DFT results

An O atom (bonded to 3 In and 1 Zn; 3.17 Å from the defect) at an O vacancy holding one H (charge +1; as H on metal; the missing O was bonded to 3 In and 1 Ga; nearest metals Ga at 1.9 Å, In at 2.2 Å, In at 2.4 Å, In at 2.6 Å and Zn at 3.3 Å) in low-density a-InGaZnO$_{4}$ model with ρ = 5.53 g·cm⁻³ was studied in r²SCAN (remark: not checked against measurements; a learned potential made the glass; includes a lasting rearrangement of the glass; without the cell's charged background, about 0.2 eV higher per unit of positive charge; with the core hole its sign may differ), where its O 1s XPS binding energy shift (initial-state approximation) referenced to the mean of all O sites in the defect-free film equals -0.44 eV and its ΔE$_{B}$(O 1s, initial state) with respect to the same site in the defect-free cell equals -0.10 eV.